Simulation summary

Task: estimate the r²SCAN+rVV10 result for a surface Al atom (bonded to 5 O; 1.4 Å below the adsorbate-free surface's top heavy atom) beside the adsorbed product of the step OH* + EtSH → SEt* + H2O on hydroxylated alpha-phase Al₂O₃ (0001) with 15.3 × 10¹⁴ bridging OH groups per cm² (θ = 0.73 nm⁻²) (remark: the product may have lower forms).
Answer: minimum Al–O bond length 1.79 Å and maximum Al–O bond length 1.93 Å